LiSr2AuO4 in P4/mmm, +2% biaxial strain in the (001) plane | mBJ | electron effective mass 1.33 m_e